DFT results

* m-ZrO2, lanthanum-yttrium pair (La_Zr–Y_Zr), charge -1, spin 1/2, about C1 symmetry, nucleus: Zr with 7 O at 2.04 to 2.34 Å, 4.02 Å from the atom with the most spin: hybrid DFT (HSE06) (remark: this charge is never the stable one; the isotropic part is numerically unsure by about 3 MHz; the isotropic part lacks core polarization) zirconium-91 principal hyperfine coupling (smallest in magnitude) -4.62 MHz, zirconium-91 principal hyperfine coupling (intermediate in magnitude) -4.66 MHz, largest-magnitude principal value of the ⁹¹Zr hyperfine tensor -16.0 MHz
* ZrSiO4 (space group I41/amd), P on Si's site next to a vacancy of Zr, charge 0, spin 1/2, about C1 symmetry, nucleus: Zr with 8 O at 1.97 to 2.38 Å, 2.38 Å from the atom with the most spin: hybrid DFT (HSE06) (remark: this charge is never the stable one; the isotropic part is numerically unsure by about 3 MHz; the isotropic part lacks core polarization) zirconium-91 principal hyperfine coupling (smallest in magnitude) 6.95 MHz, zirconium-91 principal hyperfine coupling (intermediate in magnitude) 7.27 MHz, largest-magnitude principal value of the ⁹¹Zr hyperfine tensor 8.06 MHz